{"compound": "tetragonal Ti2WFe5B2", "space_group": "P4/mbm, tetragonal", "method": "DFT-r2SCAN", "Ti-site Vzz [×10²¹ V/m²]": 0.90, "Ti quadrupolar asymmetry parameter ηQ": 0.62, "absolute value of the nuclear quadrupole coupling constant of titanium [MHz]": 5.40, "max. NQR freq. (Ti) [MHz]": 1.11, "W-site Vzz [×10²¹ V/m²]": -10.6, "W quadrupolar asymmetry parameter ηQ": 0.00}
{"compound": "hexagonal lanthanum fluoroselenide", "space_group": "P63/mmc, hexagonal", "method": "r²SCAN+rVV10", "Se-site Vzz [×10²¹ V/m²]": 2.27, "Se quadrupolar asymmetry parameter ηQ": 0.00}
{"compound": "orthorhombic La2NiIrZn4", "space_group": "Amm2, orthorhombic", "method": "DFT-r2SCAN", "Ni-site Vzz [×10²¹ V/m²]": 8.09, "Ni quadrupolar asymmetry parameter ηQ": 0.25, "absolute value of the nuclear quadrupole coupling constant of nickel [MHz]": 31.7, "max. NQR freq. (Ni) [MHz]": 16.0}
{"compound": "hexagonal CaZrNi2As2", "space_group": "P63/mmc, hexagonal", "method": "DFT-r2SCAN", "Ca-site Vzz [×10²¹ V/m²]": -0.50, "Ca quadrupolar asymmetry parameter ηQ": 0.00, "absolute value of the nuclear quadrupole coupling constant of calcium [MHz]": 0.495, "max. NQR freq. (Ca) [MHz]": 0.106, "Zr-site Vzz [×10²¹ V/m²]": 0.66, "Zr quadrupolar asymmetry parameter ηQ": 0.00}
{"compound": "monoclinic SrMg3Pt", "space_group": "P21/m, monoclinic", "method": "DFT-r2SCAN", "Sr-site Vzz [×10²¹ V/m²]": 4.66, "Sr quadrupolar asymmetry parameter ηQ": 0.85, "absolute value of the nuclear quadrupole coupling constant of strontium [MHz]": 34.4, "max. NQR freq. (Sr) [MHz]": 5.38}
{"compound": "Ca10Si6F", "space_group": "I-42m", "method": "DFT-r2SCAN", "F-site Vzz [×10²¹ V/m²]": 1.02, "F quadrupolar asymmetry parameter ηQ": 0.00}
{"compound": "Tl2Ta2(HP5O16)(PO4)2", "space_group": "P21/m", "method": "DFT-r2SCAN", "Ta-site Vzz [×10²¹ V/m²]": -3.19, "Ta quadrupolar asymmetry parameter ηQ": 0.82, "absolute value of the nuclear quadrupole coupling constant of tantalum [MHz]": 245, "max. NQR freq. (Ta) [MHz]": 48.7, "H-site Vzz [×10²¹ V/m²]": 3.04, "H quadrupolar asymmetry parameter ηQ": 0.06}
{"compound": "Ni3Zn2Al2", "space_group": "R-3m", "method": "DFT-r2SCAN", "Zn-site Vzz [×10²¹ V/m²]": -4.31, "Zn quadrupolar asymmetry parameter ηQ": 0.00, "absolute value of the nuclear quadrupole coupling constant of zinc [MHz]": 12.7, "max. NQR freq. (Zn) [MHz]": 3.82, "Al-site Vzz [×10²¹ V/m²]": 2.48, "Al quadrupolar asymmetry parameter ηQ": 0.00}
{"compound": "monoclinic Fr3Al2As3", "space_group": "P21/m, monoclinic", "method": "r²SCAN+rVV10", "Al-site Vzz [×10²¹ V/m²]": -1.88, "Al quadrupolar asymmetry parameter ηQ": 0.72, "absolute value of the nuclear quadrupole coupling constant of aluminum [MHz]": 6.67, "max. NQR freq. (Al) [MHz]": 1.85}
{"compound": "Ba4SrSn3O12", "space_group": "Im-3m", "method": "DFT-r2SCAN", "Ba-site Vzz [×10²¹ V/m²]": 3.22, "Ba quadrupolar asymmetry parameter ηQ": 0.00, "absolute value of the nuclear quadrupole coupling constant of barium [MHz]": 18.4, "max. NQR freq. (Ba) [MHz]": 9.20, "Sr-site Vzz [×10²¹ V/m²]": 0.00, "Sn-site Vzz [×10²¹ V/m²]": -23.8}
{"compound": "La6Mg5Bi", "space_group": "Cmmm", "method": "DFT-r2SCAN", "Bi-site Vzz [×10²¹ V/m²]": -11.2, "Bi quadrupolar asymmetry parameter ηQ": 0.46, "absolute value of the nuclear quadrupole coupling constant of bismuth [MHz]": 114, "max. NQR freq. (Bi) [MHz]": 18.7}
{"compound": "rhombohedral silver antimony ditelluride", "method": "r²SCAN+rVV10", "Te-site Vzz [×10²¹ V/m²]": 1.09, "Te quadrupolar asymmetry parameter ηQ": 0.00}
{"compound": "AgCoScF6", "space_group": "P-31c", "method": "r²SCAN+U", "Ag-site Vzz [×10²¹ V/m²]": -0.185, "Ag quadrupolar asymmetry parameter ηQ": 0.00, "Co-site Vzz [×10²¹ V/m²]": 9.51, "Co quadrupolar asymmetry parameter ηQ": 0.00, "absolute value of the nuclear quadrupole coupling constant of cobalt [MHz]": 96.6, "max. NQR freq. (Co) [MHz]": 20.7}
{"compound": "Ba3Yb2O5Cl2", "space_group": "I4/mmm", "method": "DFT-r2SCAN", "Cl-site Vzz [×10²¹ V/m²]": 1.22, "Cl quadrupolar asymmetry parameter ηQ": 0.00, "absolute value of the nuclear quadrupole coupling constant of chlorine [MHz]": 2.42, "max. NQR freq. (Cl) [MHz]": 1.21}
{"compound": "monoclinic CaAl2F8", "space_group": "C2/c, monoclinic", "method": "DFT-r2SCAN", "Ca-site Vzz [×10²¹ V/m²]": -4.14, "Ca quadrupolar asymmetry parameter ηQ": 0.06, "absolute value of the nuclear quadrupole coupling constant of calcium [MHz]": 4.08, "max. NQR freq. (Ca) [MHz]": 0.874}
{"compound": "Tm2ReB6", "space_group": "Pbam", "method": "DFT-r2SCAN", "Re-site Vzz [×10²¹ V/m²]": 10.4, "Re quadrupolar asymmetry parameter ηQ": 0.19, "absolute value of the nuclear quadrupole coupling constant of rhenium [MHz]": 490, "max. NQR freq. (Re) [MHz]": 146}
{"compound": "monoclinic Cs2TlLaF6", "space_group": "P21/c, monoclinic", "method": "DFT-r2SCAN", "La-site Vzz [×10²¹ V/m²]": 2.59, "La quadrupolar asymmetry parameter ηQ": 0.18, "absolute value of the nuclear quadrupole coupling constant of lanthanum [MHz]": 12.9, "max. NQR freq. (La) [MHz]": 2.75}
{"compound": "HfZr4N6", "space_group": "Cmcm", "method": "DFT-r2SCAN", "Hf-site Vzz [×10²¹ V/m²]": 39.7, "Hf quadrupolar asymmetry parameter ηQ": 0.84, "absolute value of the nuclear quadrupole coupling constant of hafnium [MHz]": 3233, "max. NQR freq. (Hf) [MHz]": 640}
{"compound": "SrYSe2", "space_group": "R-3m", "method": "r²SCAN+rVV10", "Sr-site Vzz [×10²¹ V/m²]": -1.23, "Sr quadrupolar asymmetry parameter ηQ": 0.00, "absolute value of the nuclear quadrupole coupling constant of strontium [MHz]": 9.11, "max. NQR freq. (Sr) [MHz]": 1.52, "Y-site Vzz [×10²¹ V/m²]": 0.09, "Y quadrupolar asymmetry parameter ηQ": 0.00}
{"compound": "beta-lanthanum scandium borate", "method": "DFT-r2SCAN", "La-site Vzz [×10²¹ V/m²]": -7.43, "La quadrupolar asymmetry parameter ηQ": 0.00, "absolute value of the nuclear quadrupole coupling constant of lanthanum [MHz]": 37.0, "max. NQR freq. (La) [MHz]": 7.93, "Sc-site Vzz [×10²¹ V/m²]": -1.64, "Sc quadrupolar asymmetry parameter ηQ": 0.20}
{"compound": "monoclinic ordered CoSb0.25As0.75", "space_group": "Pm, monoclinic", "method": "DFT-r2SCAN", "Sb-site Vzz [×10²¹ V/m²]": 12.2, "Sb quadrupolar asymmetry parameter ηQ": 0.54, "absolute value of the nuclear quadrupole coupling constant of antimony [MHz]": 160, "max. NQR freq. (Sb) [MHz]": 45.8}
{"compound": "rhombohedral Sc8SbAs3Te4", "space_group": "R-3m, rhombohedral", "method": "DFT-r2SCAN", "Sb-site Vzz [×10²¹ V/m²]": 0.52, "Sb quadrupolar asymmetry parameter ηQ": 0.00, "absolute value of the nuclear quadrupole coupling constant of antimony [MHz]": 6.83, "max. NQR freq. (Sb) [MHz]": 2.05, "As-site Vzz [×10²¹ V/m²]": -0.46, "As quadrupolar asymmetry parameter ηQ": 0.24}
{"compound": "rhombohedral CuCo2FeCr8S16", "space_group": "R3m, rhombohedral", "method": "DFT-r2SCAN", "Cu-site Vzz [×10²¹ V/m²]": 0.37, "Cu quadrupolar asymmetry parameter ηQ": 0.00, "absolute value of the nuclear quadrupole coupling constant of copper [MHz]": 1.95, "max. NQR freq. (Cu) [MHz]": 0.975, "Fe-site Vzz [×10²¹ V/m²]": -1.22, "Fe quadrupolar asymmetry parameter ηQ": 0.00}
{"compound": "tetragonal MgAu6Ge", "space_group": "P4/mmm, tetragonal", "method": "DFT-r2SCAN", "Mg-site Vzz [×10²¹ V/m²]": -0.04, "Ge-site Vzz [×10²¹ V/m²]": 1.71, "Ge quadrupolar asymmetry parameter ηQ": 0.00, "absolute value of the nuclear quadrupole coupling constant of germanium [MHz]": 8.11, "max. NQR freq. (Ge) [MHz]": 1.35}
{"compound": "monoclinic Mg2Ir2Ge", "space_group": "C2/c, monoclinic", "method": "DFT-r2SCAN", "Mg-site Vzz [×10²¹ V/m²]": 1.99, "Mg quadrupolar asymmetry parameter ηQ": 0.75, "absolute value of the nuclear quadrupole coupling constant of magnesium [MHz]": 9.57, "max. NQR freq. (Mg) [MHz]": 2.64, "Ge-site Vzz [×10²¹ V/m²]": -16.2, "Ge quadrupolar asymmetry parameter ηQ": 0.49}
{"compound": "tetragonal Mg2Co5SnB2", "space_group": "P4/mbm, tetragonal", "method": "DFT-r2SCAN", "B-site Vzz [×10²¹ V/m²]": -0.41, "B quadrupolar asymmetry parameter ηQ": 0.91, "absolute value of the nuclear quadrupole coupling constant of boron [MHz]": 0.402, "max. NQR freq. (B) [MHz]": 0.227}
{"compound": "tetragonal FeZrTaO6", "space_group": "P42nm, tetragonal", "method": "r²SCAN+U", "Ta-site Vzz [×10²¹ V/m²]": -15.1, "Ta quadrupolar asymmetry parameter ηQ": 0.72, "absolute value of the nuclear quadrupole coupling constant of tantalum [MHz]": 1160, "max. NQR freq. (Ta) [MHz]": 235}
{"compound": "monoclinic tetrachlorosilane", "space_group": "P21/c, monoclinic", "method": "r²SCAN+rVV10", "Si-site Vzz [×10²¹ V/m²]": 0.062, "Si quadrupolar asymmetry parameter ηQ": 0.92}
{"compound": "Mg2Ag5Zn2", "space_group": "P-6m2", "method": "DFT-r2SCAN", "Zn-site Vzz [×10²¹ V/m²]": 2.61, "Zn quadrupolar asymmetry parameter ηQ": 0.03, "absolute value of the nuclear quadrupole coupling constant of zinc [MHz]": 7.70, "max. NQR freq. (Zn) [MHz]": 2.31}
{"compound": "orthorhombic Sc2Fe2Ga", "space_group": "Immm, orthorhombic", "method": "DFT-r2SCAN", "Sc-site Vzz [×10²¹ V/m²]": 2.32, "Sc quadrupolar asymmetry parameter ηQ": 0.47, "absolute value of the nuclear quadrupole coupling constant of scandium [MHz]": 12.3, "max. NQR freq. (Sc) [MHz]": 2.58, "Fe-site Vzz [×10²¹ V/m²]": 7.07, "Fe quadrupolar asymmetry parameter ηQ": 0.60}
{"compound": "orthorhombic Ba(SeH)F", "space_group": "Amm2, orthorhombic", "method": "DFT-r2SCAN", "Ba-site Vzz [×10²¹ V/m²]": 15.4, "Ba quadrupolar asymmetry parameter ηQ": 0.20, "absolute value of the nuclear quadrupole coupling constant of barium [MHz]": 87.8, "max. NQR freq. (Ba) [MHz]": 44.2, "H-site Vzz [×10²¹ V/m²]": 1.71, "H quadrupolar asymmetry parameter ηQ": 0.00}
{"compound": "tetragonal V2Co2Pd", "space_group": "P4/mbm, tetragonal", "method": "DFT-r2SCAN", "V-site Vzz [×10²¹ V/m²]": 2.49, "V quadrupolar asymmetry parameter ηQ": 0.67, "absolute value of the nuclear quadrupole coupling constant of vanadium [MHz]": 3.13, "max. NQR freq. (V) [MHz]": 0.638, "Co-site Vzz [×10²¹ V/m²]": 4.27, "Co quadrupolar asymmetry parameter ηQ": 0.42}